Simulation summary

At the r²SCAN level, amorphous 53.4HfO2-33TiO2-13.6Lu2O3 (mol%) (remark: a learned potential made the glass) shows a static dielectric constant of 21.8.
At the r2SCAN with HSE06's shift level, amorphous 35La2O3-44.3ZrO2-7.9Y2O3-12.9SiO2 (mol%) (remark: a learned potential made the glass) shows a calculated Tauc gap of 5.32 eV and a refractive index at 633 nm of 2.044.
According to r2SCAN+rVV10, amorphous 47.1Ta2O5-27.9SiO2-25TiO2 (mol%) (remark: a learned potential made the glass) has a density of 5.952 g/cm³, a Young's modulus of 82.6 GPa, a mean coordination of the cations of 5.15, a mean bond length of 1.886 Å and a formation energy of -3.04 eV/atom.
According to r²SCAN, amorphous As10Ge9In8Te73 (remark: a learned potential made the glass) has a static dielectric constant of 31.4.
At the r²SCAN level, amorphous SiO0.332N1.112 (remark: a learned potential made the glass) shows a static dielectric constant of 7.43.
At the r2SCAN+D3 level, amorphous As39Si11.5Te41.1Se8.4 (remark: a learned potential made the glass) shows a calculated gap without tail states of 1.22 eV.
According to r²SCAN, amorphous Zn36Ga25Si25Sn14 oxide (remark: a learned potential made the glass) has a static dielectric constant of 9.88.
At the r²SCAN level, amorphous Fe71B16Ni13 (remark: a learned potential made the glass) shows a density of 7.567 g/cm³, a mean coordination of 12.3, a mean bond length of 2.487 Å and a formation energy of 0.0334 eV/atom.
According to r2SCAN with HSE06's shift, amorphous 83.2HfO2-11.6TiO2-5.3Al2O3 (mol%) (remark: a learned potential made the glass) has a calculated Tauc gap of 4.45 eV and a refractive index at 633 nm of 2.082.
At the r²SCAN level, amorphous Si82Al18 oxynitride with 65% N (remark: a learned potential made the glass) shows a static dielectric constant of 7.77.
At the r²SCAN level, amorphous 29.5In2O3-22Ga2O3-28.8ZnO-19.7WO3 (mol%) (remark: a learned potential made the glass) shows a static dielectric constant of 14.8.
According to r2SCAN+rVV10, amorphous C42Si42N16 (density 2.716 g/cm³) (remark: a learned potential made the glass) has a Young's modulus of 250 GPa, a mean coordination of 3.65, a mean bond length of 1.832 Å, a formation energy of -0.0224 eV/atom and a pressure of -6.5 GPa.
According to r2SCAN+rVV10, amorphous 87.6SiO2-12.4K2O (mol%) (remark: a learned potential made the glass) has a density of 2.245 g/cm³, a Young's modulus of 45.0 GPa, a mean coordination of the cations of 4.51, a mean bond length of 2.011 Å and a formation energy of -2.89 eV/atom.
At the r²SCAN level, amorphous Ni65Si35 (remark: a learned potential made the glass) shows a density of 7.244 g/cm³, a mean coordination of 11.9, a mean bond length of 2.480 Å and a formation energy of -0.420 eV/atom.
At the r2SCAN+rVV10 level, amorphous 67.5SnO2-20.5Al2O3-11.9In2O3 (mol%) (remark: a learned potential made the glass) shows a density of 5.906 g/cm³, a Young's modulus of 139 GPa, a mean coordination of the cations of 5.56, a mean bond length of 2.022 Å and a formation energy of -2.17 eV/atom.
According to r2SCAN+D3, amorphous Si18S82 (remark: a learned potential made the glass) has a calculated gap without tail states of 2.71 eV.